Compound  Symmetry  Method  Remark  Result
MgSnSe₂  P6₃mc  HSE  doubtful: it includes the strain energy of another functional's geometry  formation energy -0.81 eV per atom
Al3BAs4  Amm2  HSE  -  computed band gap 1.18 eV